DFT results

According to rev-vdW-DF2//r2SCAN+rVV10, the reaction H2O(g) → O(surface) + H2(g) on Al(110) surface carrying 2.2 adsorbed oxygen atoms per nm², with no termination before adsorption (0.90 nm² supercell) (remark: r2SCAN+rVV10 missed its lab check) has a mean ΔE_rxn from zero up to this coverage of -1.75 eV.

At the r2SCAN+rVV10 level, the reaction OH(surface) + HBr(g) → Br(surface) + H2O(g) on hydroxylated monoclinic HfO2(001) surface bearing 7.6 bridging OH/nm², after 7.6 OH/nm² were substituted by Br (1.05 nm² supercell) (remark: not checked against measurements) shows a mean ΔE_rxn from zero up to this coverage of 0.19 eV and an average ΔE of reaction over the coverage range from 5.7 per nm² to the present coverage of 0.52 eV.

At the RPBE//r2SCAN+rVV10 level, the reaction OH(surface) + 1/2 Cl2(g) → Cl(surface) + 1/2 O2(g) + 1/2 H2(g) on Si(100)-(2×1):H,OH (one OH and one H per dimer, every OH on the same side of the row) after substituting Cl for 0.8 OH per nm² (1.18 nm² supercell) (remark: r2SCAN+rVV10 missed its lab check on metals) shows a mean ΔE_rxn from zero up to this coverage of 1.27 eV.

At the RPBE//r2SCAN+rVV10 level, the reaction HBr(g) → HBr(surface, split or whole) on fully dehydroxylated, siloxane-bridged α-quartz SiO2(0001) following uptake of 1.4 HBr/nm² on the clean surface (1.44 nm² supercell) (remark: not checked against measurements; a rebuilt layer, which a real surface needn't reach) shows a mean ΔE_rxn from zero up to this coverage of -0.59 eV and an average ΔE of reaction over the coverage range from 0.7 per nm² to the present coverage of -0.57 eV.

According to HSE06//r2SCAN+rVV10, the reaction NH2(surface) + HF(g) → F(surface) + NH3(g) on β-Si3N4(0001) with 6.0 NH2 and 6.0 NH per nm², after replacing 0.7 NH2 per nm² by F (1.50 nm² cell) (remark: not checked against measurements) has a mean ΔE_rxn from zero up to this coverage of -1.06 eV.

According to r2SCAN+rVV10, the reaction N(surface) + 3 HBr(g) → 3 Br(surface) + NH3(g) on initially bare AlN(10-10), after replacing 1.1 N per nm² by 3 Br each (0.93 nm² cell) (remark: not checked against measurements) has a mean ΔE_rxn from zero up to this coverage of -5.20 eV.

According to rev-vdW-DF2//r2SCAN+rVV10, the reaction 1/2 F2(g) → F(surface) on Cu(110) surface carrying 22.3 adsorbed fluorine atoms per nm², with no termination before adsorption (0.72 nm² supercell) (remark: r2SCAN+rVV10 missed its lab check; a rebuilt layer, which a real surface needn't reach) has a mean ΔE_rxn from zero up to this coverage of -2.56 eV and an average ΔE of reaction over the coverage range from 16.7 per nm² to the present coverage of -2.31 eV.

At the r2SCAN+rVV10 level, the reaction HF(g) → HF(surface, split or whole) on fluorinated (111) surface of bixbyite In2O3 with 3.4 bridging F atoms per nm², following adsorption of 4.5 HF per nm² (1.78 nm² supercell) (remark: not checked against measurements; a rebuilt layer, which a real surface needn't reach) shows a mean ΔE_rxn from zero up to this coverage of -1.39 eV and an average ΔE of reaction over the coverage range from 3.4 per nm² to the present coverage of -1.36 eV.

According to HSE06//r2SCAN+rVV10, the reaction Br(g) → Br(surface) on initially bare Si0.5Ge0.5(100), with buckled dimers (p(2×2)), after adsorbing 13.1 Br per nm² (1.23 nm² supercell) (remark: r2SCAN+rVV10 missed its lab check on metals; a rebuilt layer, which a real surface needn't reach; one random arrangement of the alloy) has a mean ΔE_rxn from zero up to this coverage of -2.53 eV.

At the RPBE//r2SCAN+rVV10 level, the reaction 1/2 H2(g) → H(surface) on wurtzite ZnO(10-10) with 11.9 H/nm² adsorbed on the bare surface (1.34 nm² supercell) (remark: not checked against measurements) shows a mean ΔE_rxn from zero up to this coverage of -0.18 eV and an average ΔE of reaction over the coverage range from 8.9 per nm² to the present coverage of -0.06 eV.

At the RPBE//r2SCAN+rVV10 level, the reaction HCl(g) → HCl(surface, split or whole) on GaN(0001), with OH on three in four of the top Ga atoms and H2O on the rest, after adsorbing 1.0 HCl per nm² (1.05 nm² cell) (remark: not checked against measurements; the polar slab has an unscreened field; the starting surface has a lower form) shows a mean ΔE_rxn from zero up to this coverage of -0.76 eV.

According to HSE06//r2SCAN+rVV10, the reaction H(g) → H(surface) on initially unpassivated InP(110) with hydrogen adsorbed to an areal density of 1.4 atoms/nm² (1.47 nm² supercell) (remark: r2SCAN+rVV10 missed its lab check on metals) has a mean ΔE_rxn from zero up to this coverage of -2.42 eV.

At the r2SCAN+rVV10 level, the reaction 1/2 H2(g) → H(surface) on Mo(110) surface carrying 3.6 adsorbed hydrogen atoms per nm², with no termination before adsorption (0.84 nm² supercell) (remark: this method missed its lab check) shows a mean ΔE_rxn from zero up to this coverage of -0.83 eV and an average ΔE of reaction over the coverage range from 1.2 per nm² to the present coverage of -0.84 eV.

At the RPBE//r2SCAN+rVV10 level, the reaction 1/2 F2(g) → F(surface) on TiN(111), with a full layer of O in the places of the next N, after adsorbing 3.2 F per nm² (0.93 nm² cell) (remark: not checked against measurements; a rebuilt layer, which a real surface needn't reach) shows a mean ΔE_rxn from zero up to this coverage of -4.08 eV.

At the HSE06//r2SCAN+rVV10 level, the reaction HBr(g) → Br(surface) + 1/2 H2(g) on initially bare Ge(100), with buckled dimers (p(2×2)), after adsorbing 4.7 Br per nm² (1.28 nm² cell) (remark: r2SCAN+rVV10 missed its lab check on metals) shows a mean ΔE_rxn from zero up to this coverage of -1.20 eV.

At the r2SCAN+rVV10 level, the reaction H(g) → H(surface) on initially unpassivated NiAl(110) with hydrogen adsorbed to an areal density of 4.3 atoms/nm² (0.92 nm² supercell) (remark: this method missed its lab check) shows a mean ΔE_rxn from zero up to this coverage of -2.78 eV.